{"formula": "amorphous InGaZnO4 with a low mass density of 5.24 g cm⁻³", "case": "Ga atom (neighbours O at 1.82, 1.84, 1.87 and 1.89 Å; nearest metal Zn at 3.11 Å), pristine structure from quench run 7", "xc": "LAK ΔSCF on r2SCAN geometries", "remark": "not checked against measurements; a learned potential made the glass", "EB(Ga 2p) − ⟨EB(Ga 2p, defect-free film)⟩ [eV]": 0.07}